Calculated properties

When a (001) film of BaNiGe (about 8 Å thick (on the ordered crystal's own axes), with Sn for the outermost Ge) is calculated with TASK, the vacuum work function is 3.99 eV. When the (010) surface of IrSb2 (P21/c) (13.1 Å film) is calculated with TPSS, the vacuum work function is 4.62 eV.